DFT results

bixbyite In$_{2}$O$_{3}$, Al–Mo defect pair (Al$_{In}$–Mo$_{In}$), charge +1, spin 1, on the In site with 6 O at a mean 2.18 Å and the In site with 6 O at a mean 2.19 Å, about C1 symmetry, nucleus: In with 6 O at 2.13 to 2.28 Å, 3.31 Å from the atom with the most spin by DFT-HSE06 (remark: the isotropic part lacks core polarization) -> isotropic ¹¹⁵In hyperfine coupling a 87.6 MHz, axial ¹¹⁵In hyperfine coupling b (A∥ = a + 2b) 1.13 MHz
ZnGaInO$_{4}$ [P2/m, No. 10], N–vacancy defect pair (N$_{O}$–V$_{In}$), Ga and Zn ordered in rows, charge -1, spin 1/2, on the In site with 6 O at a mean 2.19 Å and the O site with 1 Ga and 3 In at a mean 2.15 Å, about C1 symmetry, nucleus: In with 6 O at 2.08 to 2.31 Å, 3.11 Å from the atom with the most spin by DD-PBE0 on HSE06 geometries (remark: this charge is never the stable one; the isotropic part lacks core polarization) -> isotropic ¹¹⁵In hyperfine coupling a 11.4 MHz, axial ¹¹⁵In hyperfine coupling b (A∥ = a + 2b) 1.82 MHz
zinc-blende InP, Na at the In position, charge -1, spin 1/2, about C3v symmetry, nucleus: In with 4 P at 2.55 to 2.56 Å, 6.18 Å from the atom with the most spin, mean of 3 alike by PBEsol on HSE06 geometries (remark: the isotropic part lacks core polarization) -> isotropic ¹¹⁵In hyperfine coupling a -0.66 MHz, axial ¹¹⁵In hyperfine coupling b (A∥ = a + 2b) 3.61 MHz